First-principles data

monoclinic AgAl(001) surface (P21/m), 6.6 Å film by r2SCAN+D3(BJ)-ATM+SOC (remark: doubtful) -> density of states within about 0.2 eV of the Fermi level 0.234 states/eV per atom
cubic PtIn2 (Fm-3m) by N12 -> density of states within about 0.2 eV of the Fermi level 0.384 states/eV per atom, mean Fermi velocity 11.28 10⁵ m/s
tetragonal Ti3Pd4 (I4/mmm) by rev-vdW-DF2 -> density of states within about 0.2 eV of the Fermi level 0.958 states/eV per atom
orthorhombic TaRhP(001) surface (Pnma), 14.3 Å film by HSE06 -> density of states within about 0.2 eV of the Fermi level 0.523 states/eV per atom
tetragonal MgHfZrAg (P4mm) by mTASK -> density of states within about 0.2 eV of the Fermi level 0.311 states/eV per atom, mean Fermi velocity 5.891 10⁵ m/s
HfTi2Ga2 (P4/mbm) by WC -> density of states within about 0.2 eV of the Fermi level 1.005 states/eV per atom
monoclinic Y3Au4Ga2 (C2/m) by optB88-vdW -> density of states within about 0.2 eV of the Fermi level 0.514 states/eV per atom
tetragonal Ti5ZnGa2(100) surface (I4/mmm), 7.9 Å film by PBEsol -> density of states within about 0.2 eV of the Fermi level 1.199 states/eV per atom
orthorhombic Hf2Zr3Rh3(100) surface (Immm), 6.8 Å film by PBEsol -> density of states within about 0.2 eV of the Fermi level 1.138 states/eV per atom
tetragonal SrIrSi(100) surface (P4/nmm), 12.2 Å film by LDA -> density of states within about 0.2 eV of the Fermi level 0.659 states/eV per atom
MnIr3 (P-6m2) by MS1 -> density of states within about 0.2 eV of the Fermi level 0.840 states/eV per atom, mean Fermi velocity 4.883 10⁵ m/s
hexagonal TaMoN2(11-20) surface (P-6m2), 7.2 Å film by optB88-vdW -> density of states within about 0.2 eV of the Fermi level 0.547 states/eV per atom
orthorhombic ZrWGe(100) surface (Pnma), 14.0 Å film by r2SCAN -> density of states within about 0.2 eV of the Fermi level 0.530 states/eV per atom
tetragonal LaPdZnGa2(100) surface (I-4m2), 6.5 Å film by HSE06 -> density of states within about 0.2 eV of the Fermi level 0.519 states/eV per atom
orthorhombic IrNiGe2(110) surface (Pmc21), 9.1 Å film by TASK -> density of states within about 0.2 eV of the Fermi level 0.417 states/eV per atom
tetragonal CuGaAl(100) surface (P4/nmm), 16.3 Å film by r2SCAN -> density of states within about 0.2 eV of the Fermi level 0.320 states/eV per atom
PdF4 (Cmce), sheet, 2 layers by rev-vdW-DF2 -> density of states within about 0.2 eV of the Fermi level 0.562 states/eV per atom
tetragonal Ti4Fe(100) surface (I4/m), 14.1 Å film by HSE06 -> density of states within about 0.2 eV of the Fermi level 0.651 states/eV per atom
hexagonal MgAu2Ga(10-10) surface (P63/mmc), 7.6 Å film by PBEsol (remark: doubtful) -> density of states within about 0.2 eV of the Fermi level 0.349 states/eV per atom
CrB-type VB (Cmcm), (100) surface, 4.5 Å film by PBEsol -> density of states within about 0.2 eV of the Fermi level 0.938 states/eV per atom
Fe4Co3PtNi2 (P4mm), (110) surface, 8.0 Å film by r2SCAN -> density of states within about 0.2 eV of the Fermi level 0.596 states/eV per atom, spin polarisation near the Fermi level -54.43 %, largest spin moment on one atom 3.220 μB
Pt2CuGa (I4/mmm), (100) surface, 9.9 Å film by optB86b-vdW (remark: doubtful) -> density of states within about 0.2 eV of the Fermi level 0.409 states/eV per atom
hexagonal Nb4AuAlC2(11-20) surface (P-6m2), 6.2 Å film by PBEsol (remark: doubtful: the cells may differ in a second way, such as a distortion that only some of them made, so their differences needn't come from the stated change) -> density of states within about 0.2 eV of the Fermi level 0.529 states/eV per atom
WIr3Co2, (110) film, about 8 Å thick (on the ordered crystal's own axes), with Ni for the outermost Co by HISS (remark: doubtful: the run may have ended in a false, metastable or unconverged electronic or spin state) -> density of states within about 0.2 eV of the Fermi level 0.339 states/eV per atom, spin polarisation near the Fermi level 8.92 %, largest spin moment on one atom 2.283 μB
tetragonal Ti2Ni2Ga(101) surface (P4/mbm), 9.6 Å film by HSE06 -> density of states within about 0.2 eV of the Fermi level 0.428 states/eV per atom
hexagonal CaAuAs(11-20) surface (P-6m2), 6.5 Å film by r2SCAN (remark: doubtful: the k-mesh, or the interpolation on it, may be too coarse) -> density of states within about 0.2 eV of the Fermi level 0.208 states/eV per atom
trigonal NbWSi2C4(11-20) surface (P3m1), 6.3 Å film by r2SCAN -> density of states within about 0.2 eV of the Fermi level 0.176 states/eV per atom
tetragonal La2InGa(110) surface (P4/mmm), 10.7 Å film by MS-PBEl -> density of states within about 0.2 eV of the Fermi level 0.873 states/eV per atom
Pt4AgZn5 (P4/mmm) by r2SCAN -> density of states within about 0.2 eV of the Fermi level 0.224 states/eV per atom
tetragonal YZnGa3(100) surface (I4mm), 12.5 Å film by PBEsol -> density of states within about 0.2 eV of the Fermi level 0.275 states/eV per atom
TbCo2B2 (I4/mmm) by HSE06 (remark: not the ground state) -> density of states within about 0.2 eV of the Fermi level 0.225 states/eV per atom, spin polarisation near the Fermi level 6.50 %, largest spin moment on one atom 6.043 μB
Y2Ni2Sn, thin film exposing the (100) face, about 7 Å thick (on the ordered crystal's own axes) by PBEsol -> density of states within about 0.2 eV of the Fermi level 0.743 states/eV per atom